Computed values

Task: estimate the harmonic transition-state theory on rev-vdW-DF2 result for Si$_2$H$_6$* + Cl* → SiH$_3$SiH$_2$* + HCl* on Si-terminated Mo$_5$Si$_3$(110) (remark: this method missed its lab check on barriers; only an estimate, as no saddle converged; a reactant or product has no intact minimum).
Answer: log10 of the site-normalized backward rate constant in s⁻¹ at unit coverages, 300 °C 8.8

Q: What does harmonic transition-state theory on RPBE//rev-vdW-DF2 give for bond scission in Mo(NH3)(CO)6* to give Mo(CO)6* and NH3* on a β-Mo2N(001) slab terminated by Mo and N atoms (remark: the program warned about an electronic state; only an estimate, as no saddle converged)?
A: The log10 of the site-normalized backward rate constant in s⁻¹ at unit coverages, 300 °C is -7.3.